First-principles data

* HfN₃Ti₂ [I4/mmm], (110) face, 4.3 Å thin film: WC vacuum work function 2.1 eV
* Pt3Se4Te2 [P3m1], sheet, 1 layer: LDA (remark: doubtful) vacuum work function 5.3 eV
* Hf3S5Te, Bi substituting for Te in a sheet, 1 in 4: GGA-PBE (remark: doubtful) vacuum work function 5.3 eV
* MnNi₂, slab cut parallel to the (110) plane, ~8 Å thick, outermost Ni replaced by Fe: GGA-PBEsol vacuum work function 4.5 eV
* AuNiSn, slab cut parallel to the (001) plane, ~12 Å thick, outermost Sn replaced by Pb: LDA vacuum work function 4.4 eV
* Mo₆Ti [C2/m], (110) face, 8.6 Å thin film: LDA vacuum work function 4.6 eV
* C₂TiW [R3̄m], (112̄0) face, 4.5 Å thin film: LDA vacuum work function 4.5 eV
* orthorhombic SnTi₃, (001) face, 4.7 Å thin film: GGA-PBE vacuum work function 4.2 eV
* FeMnTiV [P4mm], (110) face, 8.1 Å thin film: GGA-PBE (remark: doubtful) vacuum work function 4.5 eV
* ScInN2 [R-3m], (10-10) surface, 5.6 Å film: GGA-PBEsol vacuum work function 4.6 eV
* Bi₄SSe₅, Sn_Bi center (site 2 of 4) in a sheet, site fraction 1/8: GGA-PBEsol (remark: doubtful) vacuum work function 5.2 eV
* CdPt₂Zn [P4/mmm], (110) face, 6.1 Å thin film: GGA-PBEsol vacuum work function 4.8 eV